Relaxed structures from a DFT study of Al on Ga's site near the interface of Al2O3 on GaN(0001)

They can include metastable forms and reference structures, such as a clean host or a free molecule. Learned potentials proposed many of the starting structures, and made any amorphous part.

A periodic cell (Al53Ga74H4N75O79, charge +1, net moment 1 μB), relaxed in r2SCAN:
285
Lattice="11.4785 0 0 -0.4415 11.47 0 -0.3313 -0.3754 23.6772" pbc="T T T"
N 7.857 5.499 0.043
N 0.792 10.088 0.039
N 8.736 2.46 0.114
N 2.522 4.006 0.074
N 10.949 4.787 0.122
N 6.535 0.173 0.234
N 0.332 1.689 0.192
N 4.745 6.265 0.175
N 6.96 8.555 0.155
N 3.902 9.365 0.189
N 1.681 7.062 0.253
N 10.04 7.834 0.297
N 9.151 10.893 0.285
Ga 5.154 1.485 0.668
Ga 2.156 2.196 0.694
Ga 7.349 3.74 0.671
Ga 4.306 4.467 0.747
Ga 2.542 10.628 0.739
Ga 8.296 0.734 0.848
Ga 10.471 3.011 0.765
Ga 1.22 5.242 0.794
Ga 9.572 6.005 0.8
Ga 6.552 6.751 0.771
Ga 3.478 7.574 0.816
Ga 0.338 8.358 0.83
Ga 5.665 9.829 0.823
Ga 10.963 11.338 0.794
Ga 8.68 9.087 0.883
N 5.182 1.441 2.665
N 2.11 2.201 2.672
N 10.5 2.972 2.722
N 7.394 3.728 2.677
N 4.303 4.489 2.715
N 1.225 5.262 2.742
N 6.529 6.786 2.735
N 2.538 10.621 2.709
N 10.952 11.374 2.74
N 8.286 0.692 2.779
N 9.611 6.014 2.755
N 3.434 7.562 2.757
N 0.352 8.329 2.769
N 8.721 9.091 2.81
N 5.646 9.854 2.764
Ga 3.43 0.934 3.34
Ga 5.639 3.213 3.33
Ga 6.506 0.184 3.366
Ga 0.352 1.695 3.357
Ga 8.726 2.484 3.369
Ga 2.546 3.973 3.358
Ga 10.941 4.747 3.386
Ga 7.84 5.497 3.361
Ga 4.761 6.27 3.356
Ga 1.671 7.041 3.391
Ga 10.057 7.801 3.388
Ga 6.955 8.567 3.405
Ga 3.867 9.355 3.371
Ga 0.794 10.11 3.4
Ga 9.179 10.883 3.398
N 6.515 0.179 5.317
N 3.42 0.931 5.303
N 0.344 1.688 5.319
N 8.738 2.467 5.327
N 5.641 3.22 5.294
N 2.535 3.98 5.32
N 10.94 4.745 5.343
N 7.846 5.513 5.315
N 4.755 6.287 5.312
N 1.66 7.038 5.341
N 10.059 7.804 5.34
N 6.964 8.585 5.349
N 3.862 9.353 5.325
N 0.781 10.101 5.345
N 9.183 10.878 5.348
Ga 5.181 1.445 5.95
Ga 4.31 4.497 5.927
Ga 11.388 -0.088 5.998
Ga 8.285 0.679 5.965
Ga 2.099 2.198 5.977
Ga 10.505 2.96 5.982
Ga 7.402 3.735 5.956
Ga 1.22 5.259 5.993
Ga 9.607 6.023 5.972
Ga 6.526 6.793 5.953
Ga 3.425 7.564 5.955
Ga 0.34 8.318 5.99
Ga 8.743 9.089 5.98
Ga 5.63 9.868 5.961
Ga 2.537 10.625 5.979
N 8.292 0.662 7.915
N 5.172 1.444 7.895
N 2.095 2.193 7.936
N 10.518 2.944 7.941
N 7.413 3.733 7.904
N 4.312 4.504 7.869
N 9.607 6.017 7.922
N 6.538 6.808 7.896
N 3.421 7.566 7.903
N 0.345 8.305 7.936
N 8.766 9.082 7.928
N 5.63 9.876 7.906
N 2.526 10.62 7.927
N -0.072 -0.107 7.953
N 1.215 5.255 7.962
Ga 8.739 2.443 8.549
Ga 5.635 3.225 8.511
Ga 2.571 3.971 8.546
Ga 4.766 6.293 8.494
Ga 6.979 8.609 8.523
Ga 3.863 9.355 8.545
Ga 6.512 0.196 8.562
Ga 3.422 0.92 8.589
Ga 0.348 1.658 8.636
Ga 10.904 4.739 8.587
Ga 7.843 5.522 8.566
Ga 1.672 7.052 8.591
Ga 10.072 7.78 8.604
Ga 0.787 10.066 8.636
Ga 9.195 10.871 8.586
N 5.63 3.248 10.433
N 4.774 6.318 10.412
N 6.991 8.663 10.45
N 6.486 0.247 10.503
N 3.394 0.912 10.538
N 8.741 2.445 10.483
N 2.598 3.973 10.501
N 7.815 5.534 10.523
N 3.853 9.37 10.477
N 9.218 10.88 10.527
N 0.344 1.621 10.624
N 10.874 4.735 10.555
N 1.665 7.05 10.572
N 10.111 7.758 10.554
N 0.788 9.96 10.599
Ga 1.222 5.22 11.004
Ga 7.393 3.717 11.055
Ga 4.373 4.553 11.075
Ga 6.504 6.868 11.079
Ga 3.473 7.585 11.089
Ga 8.781 9.1 11.096
Ga 5.629 9.922 11.071
Ga 8.278 0.663 11.187
Ga 5.138 1.515 11.176
Ga 2.12 2.207 11.2
Ga 10.476 2.92 11.153
Ga 2.523 10.595 11.213
Ga 9.54 6.026 11.28
Al 0.335 8.216 11.284
Ga -0.507 11.253 11.305
H 8.311 0.594 12.719
O 1.11 5.026 12.831
O 6.579 7.393 12.837
O 4.771 1.942 12.948
O 7.318 3.359 12.871
O 4.783 4.783 12.91
O 3.884 7.517 12.884
O 9.074 8.962 12.923
O 5.323 10.016 12.878
O 1.838 2.446 13.029
O 10.403 3.004 13.084
O 9.037 6.136 13.133
O 0.242 7.844 13.08
O -0.255 10.707 13.102
O 2.546 10.822 13.087
Al 5.607 3.31 13.748
Al 8.136 7.674 13.668
Al 0.524 3.589 13.79
Al 5.291 8.405 13.811
Al 8.732 2.91 13.892
Al 4.04 6.076 13.91
Al 0.848 6.39 13.919
Al 4.151 10.924 13.951
Al 10.559 9.203 14.084
Al 1.133 11.112 14.317
Al 2.867 2.382 14.496
O 2.436 6.205 14.743
O 8.666 1.336 14.75
O -0.27 5.249 14.828
Al 9.356 5.745 14.914
O 6.965 8.635 14.85
O 5.556 0.484 15.01
O 4.128 3.593 14.985
O 4.254 9.441 14.975
O 5.08 6.87 15.065
O 9.66 7.638 15.093
O 3.08 0.721 15.192
O 0.444 0.758 15.21
O 6.664 2.987 15.221
O 8.98 4.033 15.18
O 0.701 9.573 15.214
O 9.44 10.26 15.22
O 1.384 3.129 15.337
Al 10.161 0.515 15.379
Al 7.04 1.185 15.594
O 7.538 5.962 15.647
Al 7.957 9.656 15.941
Al 6.502 7.332 16.127
Al 7.461 4.24 16.28
Al 4.518 0.852 16.5
Al 2.447 6.518 16.486
Al 0.645 2.007 16.638
Al -0.128 5.126 16.637
O 7.258 11.107 16.567
Al 4.332 3.969 16.715
Al 4.087 9.183 16.666
O 10.335 1.511 16.822
O 0.75 6.607 16.842
O 2.623 8.229 16.843
Al 0.965 9.021 16.877
O 9.745 5.843 16.959
Al 9.611 7.625 17.023
O 7.965 8.285 17.078
O 6.157 1.461 17.209
O 3.811 2.372 17.27
O 5.912 4.538 17.352
O 3.205 5.217 17.401
O 5.338 8.073 17.353
O 10.747 8.92 17.434
O 0.071 3.618 17.502
O 3.991 10.773 17.469
O 8.5 3.842 17.767
Al 9.527 2.465 18.03
Al 7.137 0.375 18.084
O 1.52 1.413 18.128
O 1.543 9.839 18.458
Al 9.056 5.376 18.698
O 8.49 1.19 18.762
Al 3.281 2.318 18.956
O 9.685 7.228 19.007
Al 5.069 7.686 19.064
Al 10.269 9.325 19.113
Al 1.535 -0.028 19.191
Al 5.883 4.642 19.18
O 5.907 10.805 19.264
O -0.631 11.041 19.298
Al 0.312 3.488 19.375
O 2.141 3.685 19.37
Al 2.92 5.332 19.372
O 4.64 6.017 19.41
O 1.656 6.648 19.445
O 3.744 8.82 19.434
O 8.681 10.134 19.373
Al 4.095 10.66 19.369
O 10.557 2.22 19.482
O 10.697 4.971 19.458
O 3.391 0.603 19.603
Al 1.937 8.453 19.648
Al 9.865 0.518 19.684
O 4.806 3.272 19.662
O 7.523 5.213 19.703
Al -0.21 6.679 19.828
O 6.494 8.101 19.944
Al 7.111 9.694 19.873
O 0.103 8.515 20.084
O 1.577 -0.285 21.134
O 6.725 2.083 21.348
O 0.527 3.625 21.311
O 3.035 5.152 21.305
O 3.976 10.626 21.334
O 9.327 0.642 21.417
Al 5.232 2.942 21.537
O 5.796 4.772 21.538
O 2.033 8.645 21.473
O 3.404 2.289 21.556
O 8.952 3.861 21.582
Al 7.592 5.134 21.64
O 10.779 6.325 21.568
O 7.235 9.763 21.645
Al 3.159 0.46 21.669
O 8.014 6.921 21.731
O 4.826 7.642 21.75
O 10.022 9.267 21.753
Al 0.47 9.591 21.762
Al 8.34 2.138 21.899
Al 2.23 3.647 21.851
Al 10.6 4.522 21.91
Al 6.626 8.072 21.888
Al 4.472 5.898 21.987
Al 3.659 9.003 22.006
Al 9.621 7.531 22.146
Al 8.761 10.485 22.14
H -0.021 1.293 22.847
H 6.239 -0.232 22.89
H 1.348 6.715 22.91
N 3.087 0.512 23.652
N 5.257 2.865 23.654

A periodic cell (Al53Ga74H4N75O79), relaxed in HSE06:
285
Lattice="11.4785 0 0 -0.4415 11.47 0 -0.3313 -0.3754 23.6772" pbc="T T T"
N 7.86 5.5 0.044
N 0.793 10.09 0.04
N 8.74 2.459 0.118
N 2.525 4.007 0.077
N 10.954 4.787 0.126
N 6.538 0.174 0.239
N 0.336 1.69 0.199
N 4.747 6.269 0.174
N 6.961 8.557 0.154
N 3.903 9.367 0.188
N 1.682 7.064 0.258
N 10.044 7.834 0.292
N 9.155 10.892 0.282
Ga 5.158 1.486 0.676
Ga 2.158 2.197 0.704
Ga 7.353 3.741 0.676
Ga 2.544 10.63 0.744
Ga 10.475 3.011 0.776
Ga 4.309 4.471 0.753
Ga 1.224 5.244 0.803
Ga 9.576 6.005 0.804
Ga 6.555 6.753 0.774
Ga 3.479 7.576 0.822
Ga 0.341 8.359 0.836
Ga 5.666 9.83 0.83
Ga 10.965 11.339 0.801
Ga 8.3 0.732 0.855
Ga 8.684 9.087 0.885
N 5.184 1.444 2.667
N 2.112 2.204 2.676
N 10.502 2.975 2.726
N 7.395 3.731 2.677
N 4.305 4.492 2.715
N 1.227 5.264 2.745
N 6.53 6.789 2.734
N 2.54 10.624 2.709
N 10.953 11.376 2.742
N 8.288 0.693 2.781
N 9.612 6.017 2.754
N 3.436 7.565 2.759
N 0.353 8.332 2.77
N 8.722 9.093 2.808
N 5.647 9.856 2.766
Ga 3.431 0.937 3.345
Ga 5.639 3.218 3.334
Ga 6.507 0.187 3.369
Ga 0.353 1.698 3.362
Ga 8.725 2.487 3.373
Ga 2.547 3.978 3.364
Ga 10.941 4.752 3.39
Ga 7.84 5.501 3.362
Ga 4.761 6.275 3.36
Ga 1.672 7.045 3.395
Ga 10.057 7.805 3.391
Ga 6.956 8.57 3.407
Ga 3.867 9.359 3.376
Ga 0.795 10.114 3.403
Ga 9.179 10.885 3.402
N 6.517 0.181 5.319
N 3.422 0.934 5.305
N 0.346 1.69 5.32
N 8.739 2.469 5.329
N 5.642 3.223 5.295
N 2.538 3.982 5.322
N 10.941 4.748 5.344
N 7.848 5.516 5.315
N 4.757 6.289 5.314
N 1.663 7.04 5.342
N 10.061 7.806 5.341
N 6.966 8.587 5.35
N 3.864 9.355 5.327
N 0.783 10.104 5.346
N 9.185 10.879 5.35
Ga 5.184 1.446 5.95
Ga 4.314 4.498 5.927
Ga 11.392 -0.088 5.997
Ga 8.288 0.68 5.963
Ga 2.103 2.199 5.976
Ga 10.508 2.961 5.98
Ga 7.405 3.737 5.953
Ga 1.224 5.26 5.991
Ga 9.61 6.024 5.97
Ga 6.529 6.794 5.952
Ga 3.429 7.565 5.955
Ga 0.343 8.319 5.987
Ga 8.746 9.089 5.978
Ga 5.633 9.868 5.96
Ga 2.542 10.627 5.979
N 8.292 0.667 7.915
N 5.173 1.448 7.897
N 2.095 2.198 7.937
N 10.518 2.948 7.94
N 7.412 3.739 7.903
N 4.311 4.509 7.871
N 9.607 6.021 7.921
N 6.538 6.811 7.897
N 3.421 7.571 7.905
N 0.346 8.31 7.936
N 8.766 9.086 7.928
N 5.631 9.879 7.907
N 2.528 10.624 7.929
N -0.072 -0.102 7.954
N 1.215 5.26 7.963
Ga 8.736 2.451 8.539
Ga 5.632 3.232 8.504
Ga 2.569 3.977 8.541
Ga 4.765 6.298 8.489
Ga 6.977 8.614 8.515
Ga 3.862 9.361 8.539
Ga 6.51 0.201 8.554
Ga 3.42 0.927 8.584
Ga 0.348 1.664 8.628
Ga 10.903 4.745 8.578
Ga 7.841 5.527 8.557
Ga 1.67 7.058 8.584
Ga 10.072 7.787 8.594
Ga 0.788 10.072 8.627
Ga 9.193 10.877 8.577
N 5.628 3.254 10.431
N 4.774 6.32 10.413
N 6.994 8.666 10.447
N 6.486 0.249 10.501
N 3.392 0.919 10.539
N 8.739 2.456 10.475
N 2.596 3.979 10.502
N 7.815 5.537 10.52
N 10.112 7.762 10.55
N 3.853 9.374 10.478
N 9.217 10.884 10.523
N 0.344 1.626 10.625
N 10.873 4.74 10.552
N 1.665 7.053 10.572
N 0.791 9.965 10.596
Ga 7.391 3.72 11.048
Ga 1.22 5.224 10.997
Ga 10.475 2.925 11.141
Ga 4.373 4.556 11.07
Ga 6.507 6.873 11.066
Ga 3.476 7.588 11.079
Ga 8.785 9.103 11.083
Ga 5.631 9.922 11.06
Ga 8.281 0.672 11.166
Ga 5.142 1.518 11.164
Ga 2.12 2.213 11.196
Ga 2.527 10.601 11.205
Ga 9.54 6.03 11.265
Al 0.337 8.219 11.272
Ga -0.506 11.254 11.289
H 8.321 0.637 12.706
O 1.099 5.026 12.829
O 6.581 7.394 12.829
O 4.79 1.936 12.939
O 7.314 3.371 12.87
O 4.76 4.776 12.92
O 3.885 7.515 12.879
O 9.077 8.963 12.917
O 5.326 10.005 12.874
O 1.84 2.455 13.035
O 10.397 3.006 13.079
O 9.036 6.145 13.13
O 0.243 7.847 13.08
O -0.249 10.705 13.094
O 2.552 10.831 13.093
Al 5.6 3.304 13.742
Al 8.138 7.677 13.654
Al 0.517 3.587 13.78
Al 5.294 8.394 13.8
Al 8.723 2.909 13.883
Al 4.034 6.082 13.907
Al 0.839 6.387 13.913
Al 4.16 10.905 13.941
Al 10.562 9.208 14.066
Al 1.129 11.12 14.307
Al 2.847 2.389 14.515
O 8.659 1.338 14.749
O 2.428 6.21 14.744
O -0.282 5.253 14.823
O 6.971 8.628 14.844
Al 9.345 5.748 14.907
O 5.539 0.476 15.009
O 4.122 3.577 15
O 4.257 9.431 14.973
O 5.083 6.871 15.055
O 9.659 7.637 15.095
O 3.056 0.738 15.214
O 0.43 0.766 15.19
O 6.66 2.983 15.22
O 8.973 4.034 15.172
O 0.701 9.592 15.218
O 9.443 10.257 15.21
O 1.358 3.136 15.344
Al 10.152 0.511 15.367
Al 7.028 1.179 15.584
O 7.531 5.955 15.656
Al 7.966 9.646 15.93
Al 6.502 7.332 16.116
Al 7.464 4.232 16.281
Al 4.507 0.844 16.497
Al 2.43 6.499 16.493
O 7.26 11.097 16.548
Al 0.633 1.986 16.634
Al -0.149 5.092 16.627
Al 4.342 3.957 16.725
Al 4.077 9.166 16.661
O 10.333 1.476 16.824
O 2.599 8.221 16.836
O 0.75 6.538 16.879
Al 0.968 9.061 16.88
O 9.735 5.835 16.954
Al 9.615 7.617 17.018
O 7.971 8.283 17.071
O 6.155 1.44 17.2
O 3.818 2.364 17.291
O 5.332 8.062 17.349
O 5.92 4.521 17.365
O 3.224 5.216 17.402
O 10.758 8.908 17.436
O 0.021 3.582 17.501
O 3.983 10.759 17.462
O 8.508 3.831 17.765
Al 9.552 2.464 18.022
Al 7.148 0.362 18.068
O 1.504 1.402 18.124
O 1.543 9.846 18.463
O 8.498 1.183 18.745
Al 9.062 5.365 18.695
Al 3.301 2.325 18.979
O 9.692 7.219 18.997
Al 5.068 7.686 19.063
Al 10.273 9.317 19.116
Al 1.532 -0.023 19.198
Al 5.89 4.643 19.193
O 5.909 10.8 19.25
O -0.634 11.032 19.31
Al 0.311 3.479 19.375
O 2.138 3.683 19.357
O 10.706 4.966 19.445
Al 2.927 5.327 19.373
O 4.646 6.017 19.41
O 3.74 8.819 19.423
O 8.682 10.125 19.371
Al 4.09 10.656 19.359
O 10.557 2.211 19.491
O 1.667 6.648 19.456
O 3.389 0.602 19.598
Al 1.935 8.451 19.649
Al 9.86 0.513 19.682
O 4.808 3.28 19.676
O 7.533 5.204 19.705
Al -0.205 6.671 19.817
O 6.487 8.107 19.945
Al 7.111 9.695 19.875
O 0.105 8.505 20.081
O 1.579 -0.283 21.134
O 0.534 3.633 21.308
O 3.047 5.141 21.302
O 3.972 10.624 21.323
O 9.317 0.637 21.413
O 6.732 2.105 21.353
O 3.402 2.287 21.547
O 5.802 4.781 21.537
O 2.033 8.652 21.469
Al 5.238 2.951 21.56
O 8.961 3.862 21.589
O 10.774 6.32 21.556
O 7.24 9.761 21.642
Al 3.16 0.457 21.676
Al 7.599 5.133 21.653
O 8.015 6.924 21.729
O 4.824 7.645 21.747
O 10.027 9.265 21.747
Al 0.474 9.595 21.768
Al 8.343 2.141 21.91
Al 2.234 3.647 21.861
Al 10.606 4.522 21.92
Al 6.626 8.072 21.894
Al 4.475 5.899 21.991
Al 3.657 9.006 22.009
Al 9.623 7.528 22.145
Al 8.764 10.481 22.14
H 6.243 -0.233 22.898
H -0.019 1.295 22.857
H 1.348 6.716 22.917
N 3.091 0.514 23.653
N 5.257 2.869 23.656

A periodic cell (Al53Ga74H4N75O79, charge -1, net moment 1 μB), relaxed in HSE06:
285
Lattice="11.4785 0 0 -0.4415 11.47 0 -0.3313 -0.3754 23.6772" pbc="T T T"
N 7.862 5.5 0.032
N 0.794 10.089 0.029
N 8.742 2.458 0.109
N 2.526 4.006 0.071
N 10.956 4.787 0.121
N 6.962 8.557 0.146
N 6.54 0.174 0.23
N 0.337 1.69 0.189
N 4.748 6.268 0.165
N 1.684 7.064 0.25
N 3.906 9.367 0.183
N 10.046 7.835 0.283
N 9.157 10.891 0.276
Ga 5.16 1.486 0.672
Ga 2.158 2.195 0.702
Ga 7.355 3.741 0.673
Ga 4.311 4.471 0.749
Ga 2.545 10.63 0.742
Ga 10.476 3.01 0.773
Ga 1.226 5.244 0.802
Ga 9.577 6.006 0.801
Ga 6.556 6.752 0.771
Ga 3.48 7.576 0.82
Ga 0.343 8.359 0.832
Ga 5.668 9.831 0.828
Ga 10.968 11.34 0.798
Ga 8.3 0.732 0.852
Ga 8.685 9.086 0.882
N 5.184 1.445 2.659
N 2.112 2.203 2.67
N 10.501 2.974 2.72
N 7.394 3.731 2.67
N 4.306 4.492 2.708
N 1.227 5.265 2.741
N 9.611 6.017 2.748
N 6.53 6.789 2.729
N 2.54 10.624 2.704
N 10.953 11.376 2.737
N 8.288 0.693 2.776
N 3.437 7.565 2.754
N 0.353 8.333 2.765
N 8.722 9.093 2.803
N 5.647 9.856 2.762
Ga 3.432 0.937 3.344
Ga 5.639 3.217 3.333
Ga 6.506 0.187 3.369
Ga 0.353 1.698 3.361
Ga 8.725 2.487 3.372
Ga 2.548 3.977 3.362
Ga 10.941 4.751 3.389
Ga 7.84 5.5 3.362
Ga 4.762 6.274 3.36
Ga 1.672 7.045 3.395
Ga 10.057 7.804 3.391
Ga 6.956 8.569 3.407
Ga 3.868 9.359 3.376
Ga 0.795 10.114 3.402
Ga 9.179 10.885 3.401
N 6.517 0.18 5.318
N 3.423 0.932 5.304
N 0.346 1.689 5.319
N 8.738 2.468 5.327
N 5.642 3.222 5.294
N 2.539 3.982 5.321
N 10.941 4.748 5.343
N 7.847 5.515 5.315
N 4.757 6.288 5.314
N 1.663 7.04 5.341
N 10.061 7.805 5.34
N 6.966 8.585 5.35
N 3.865 9.354 5.327
N 0.783 10.104 5.345
N 9.184 10.878 5.349
Ga 4.313 4.497 5.929
Ga 11.391 -0.088 5.997
Ga 8.287 0.679 5.965
Ga 5.184 1.445 5.951
Ga 2.103 2.199 5.975
Ga 10.507 2.96 5.979
Ga 7.404 3.736 5.955
Ga 1.224 5.26 5.991
Ga 9.61 6.023 5.971
Ga 6.528 6.793 5.953
Ga 3.429 7.564 5.956
Ga 0.343 8.319 5.987
Ga 8.745 9.088 5.979
Ga 5.633 9.868 5.962
Ga 2.541 10.626 5.979
N 8.289 0.667 7.92
N 5.171 1.448 7.901
N 2.094 2.196 7.939
N 10.515 2.948 7.943
N 7.409 3.738 7.907
N 4.31 4.508 7.875
N 9.605 6.021 7.924
N 6.535 6.812 7.9
N 3.419 7.57 7.909
N 0.344 8.31 7.939
N 8.764 9.086 7.932
N 5.629 9.88 7.912
N 2.526 10.623 7.932
N -0.075 -0.103 7.957
N 1.214 5.26 7.966
Ga 8.734 2.451 8.54
Ga 5.63 3.231 8.508
Ga 2.566 3.976 8.542
Ga 4.762 6.297 8.491
Ga 6.976 8.614 8.517
Ga 3.861 9.36 8.541
Ga 6.508 0.201 8.559
Ga 3.418 0.926 8.584
Ga 0.346 1.665 8.628
Ga 10.902 4.743 8.579
Ga 7.84 5.527 8.559
Ga 1.668 7.057 8.585
Ga 10.07 7.786 8.595
Ga 0.786 10.071 8.628
Ga 9.191 10.877 8.578
N 5.626 3.253 10.44
N 4.771 6.32 10.418
N 6.482 0.249 10.511
N 3.391 0.916 10.545
N 8.737 2.454 10.48
N 2.595 3.977 10.507
N 7.812 5.537 10.526
N 6.991 8.666 10.452
N 3.852 9.373 10.484
N 9.214 10.883 10.528
N 0.341 1.623 10.63
N 10.87 4.738 10.558
N 1.662 7.051 10.579
N 10.111 7.761 10.556
N 0.79 9.962 10.602
Ga 7.39 3.719 11.05
Ga 1.217 5.221 10.997
Ga 10.473 2.923 11.14
Ga 4.37 4.556 11.073
Ga 6.504 6.872 11.065
Ga 3.472 7.586 11.082
Ga 8.783 9.101 11.082
Ga 5.628 9.922 11.061
Ga 8.279 0.67 11.168
Ga 5.136 1.519 11.172
Ga 2.116 2.211 11.193
Ga 2.525 10.599 11.205
Ga 9.538 6.027 11.266
Al 0.335 8.218 11.274
Ga -0.508 11.253 11.288
H 8.317 0.639 12.71
O 1.1 5.02 12.834
O 6.572 7.392 12.833
O 7.311 3.369 12.877
O 4.76 4.779 12.927
O 3.878 7.515 12.886
O 9.07 8.962 12.922
O 5.324 10.002 12.88
O 4.775 1.943 12.953
O 1.839 2.448 13.037
O 10.397 3 13.088
O 9.026 6.145 13.138
O 0.237 7.846 13.088
O -0.254 10.698 13.098
O 2.55 10.831 13.099
Al 5.599 3.31 13.746
Al 8.13 7.676 13.651
Al 0.521 3.577 13.778
Al 5.288 8.391 13.8
Al 8.725 2.908 13.882
Al 4.028 6.081 13.911
Al 0.835 6.382 13.912
Al 4.158 10.901 13.943
Al 10.558 9.202 14.064
Al 1.125 11.119 14.3
Al 2.858 2.387 14.506
O 2.421 6.21 14.75
O 8.656 1.339 14.754
O -0.287 5.255 14.826
O 6.968 8.625 14.848
Al 9.34 5.749 14.909
O 5.537 0.473 15.011
O 4.122 3.582 15.007
O 4.252 9.427 14.977
O 5.078 6.869 15.06
O 9.662 7.637 15.101
O 3.055 0.741 15.221
O 0.428 0.767 15.181
O 6.654 2.982 15.227
O 8.97 4.033 15.174
O 0.703 9.599 15.222
O 9.442 10.254 15.212
O 1.363 3.134 15.345
Al 10.15 0.508 15.36
Al 7.025 1.178 15.586
O 7.526 5.952 15.661
Al 7.965 9.642 15.931
Al 6.499 7.33 16.117
Al 7.463 4.229 16.285
Al 4.504 0.843 16.499
Al 2.422 6.493 16.499
O 7.257 11.094 16.547
Al 0.635 1.976 16.626
Al -0.159 5.079 16.626
Al 4.346 3.955 16.731
Al 4.071 9.161 16.664
O 10.335 1.458 16.824
O 2.589 8.217 16.839
O 0.749 6.509 16.903
Al 0.97 9.08 16.883
O 9.729 5.834 16.953
Al 9.618 7.617 17.018
O 7.971 8.28 17.073
O 6.154 1.436 17.202
O 3.822 2.364 17.298
O 5.331 8.06 17.349
O 5.923 4.518 17.373
O 3.23 5.216 17.404
O 10.762 8.907 17.437
O 0 3.565 17.495
O 3.982 10.755 17.46
O 8.512 3.826 17.765
Al 9.568 2.465 18.014
Al 7.154 0.362 18.067
O 1.498 1.394 18.115
O 1.547 9.852 18.463
O 8.503 1.187 18.738
Al 9.064 5.363 18.692
Al 3.314 2.329 18.99
O 9.696 7.222 18.994
Al 5.069 7.686 19.064
Al 10.271 9.311 19.12
Al 1.531 -0.021 19.198
Al 5.894 4.645 19.203
O 5.91 10.801 19.247
O 2.138 3.683 19.342
O -0.634 11.026 19.31
Al 0.313 3.476 19.373
O 10.713 4.967 19.429
Al 2.93 5.325 19.371
O 4.648 6.018 19.408
O 3.742 8.819 19.412
O 8.68 10.126 19.353
Al 4.092 10.657 19.357
O 10.563 2.206 19.491
O 1.676 6.648 19.458
O 3.392 0.603 19.591
Al 1.939 8.452 19.646
Al 9.861 0.51 19.676
O 4.812 3.281 19.675
O 7.54 5.208 19.701
Al -0.198 6.669 19.808
O 6.492 8.106 19.937
Al 7.113 9.694 19.87
O 0.112 8.502 20.073
O 1.582 -0.283 21.126
O 6.737 2.108 21.338
O 0.537 3.638 21.298
O 3.052 5.136 21.294
O 3.974 10.623 21.314
O 9.315 0.634 21.403
O 3.398 2.286 21.531
O 5.807 4.784 21.521
O 10.775 6.317 21.545
O 2.038 8.656 21.461
Al 5.243 2.951 21.564
O 8.967 3.862 21.579
O 7.244 9.761 21.634
Al 3.161 0.456 21.675
Al 7.605 5.135 21.655
O 8.019 6.926 21.719
O 4.825 7.646 21.735
O 10.026 9.265 21.729
Al 0.477 9.596 21.765
Al 8.346 2.141 21.904
Al 2.235 3.647 21.862
Al 10.609 4.522 21.922
Al 6.629 8.072 21.892
Al 4.478 5.9 21.985
Al 3.661 9.008 22.009
Al 9.627 7.528 22.138
Al 8.767 10.481 22.138
H -0.018 1.294 22.847
H 6.245 -0.234 22.888
H 1.35 6.715 22.909
N 3.093 0.513 23.642
N 5.258 2.869 23.64
